DFT results

1. BaSr2(BO3)2 [C2/m]: r2SCAN bulk over shear modulus 1.77, longitudinal sound speed 4.39 km/s, transverse sound speed 2.49 km/s, mean sound speed 2.77 km/s, Debye temperature 338 K, minimum lattice thermal conductivity 0.88 W/(m K)
2. BaPdAgSb$_2$ [P4/nmm]: r2SCAN+rVV10 reflectance (450 nm) 40 %, reflectance (550 nm) 35 %, reflectance (633 nm) 45 %, reflectance (650 nm) 50 %
3. SrAg$_2$GaAl [Imm2]: r2SCAN shear modulus 19.5 GPa, Young's modulus 53.1 GPa, Poisson ratio 0.36, density 6.00 g/cm³, hydrostatic bulk modulus 62.0 GPa, universal anisotropy index 1.1
4. Ba$_2$NiSb$_2$ [Ibam]: r2SCAN+rVV10 magnetic moment 0.00 μB/atom
5. Yb$_2$SI$_2$ [R$\bar{3}$m]: r2SCAN+rVV10 electron effective mass 0.54 m_e
6. Ba2RhIrSn4 [Amm2]: r2SCAN shear modulus 27.9 GPa, Young's modulus 72.7 GPa, Poisson ratio 0.31, density 8.08 g/cm³, hydrostatic bulk modulus 59.2 GPa, universal anisotropy index 1.1
7. Ag$_6$SeCl$_{12}$ [R$\bar{3}$]: r2SCAN+rVV10 mean Bader basin volume (Ag) 18.8 Å³, mean Bader basin volume (Se) 13.8 Å³, mean Bader basin volume (Cl) 25.9 Å³
8. Ca$_3$NiAl$_3$Sn$_2$ [P$\bar{6}$2m]: r2SCAN mean Bader charge (Ca) 1.33 e, mean Bader charge (Ni) -1.52 e, mean Bader charge (Al) 0.36 e, mean Bader charge (Sn) -1.77 e
9. Y3Ag4Ga4 [Immm]: r2SCAN electrons per atom (filled shells, Ga 4p) 2.5, band centre from the Fermi level (filled shells, Ga 4p) -2.43 eV
10. NaFeTiS$_3$ [P2$_1$/m]: r2SCAN shifted to the HSE06 gap refractive index at long wavelengths 3.03, electronic permittivity 9.19, refractive index at 589 nm 3.51, birefringence at long wavelengths 0.839, birefringence at 589 nm 1.515, onset of direct absorption at 1 per μm 1.06 eV
11. moschelite (HgI) [I4/mmm]: r2SCAN+rVV10 nearest neighbours (Hg–Hg) 2.61 Å, nearest neighbours (Hg–I) 2.77 Å
12. Na$_2$RuH$_2$F$_8$ [C2/m]: r2SCAN mean Bader basin volume (Na) 8.1 Å³, mean Bader basin volume (Ru) 10.6 Å³, mean Bader basin volume (H) 0.9 Å³, mean Bader basin volume (F) 14.8 Å³
13. Pd4InBi [C2/m]: r2SCAN nearest neighbours (Pd–In) 2.76 Å, nearest neighbours (Pd–Bi) 2.80 Å
14. Ho$_5$Rh$_3$ [P6$_3$/mcm]: r2SCAN nearest neighbours (Ho–Rh) 2.83 Å
15. NaCdCl$_3$ [R$\bar{3}$]: r2SCAN+rVV10 electron mass (in the ab plane) 0.43 m_e, electron mass (along c) 0.44 m_e
16. BaGeSi$_3$O$_9$ [P$\bar{6}$c2]: r2SCAN hole mass (in the ab plane) 6.2 m_e, hole mass (along c) 1.4 m_e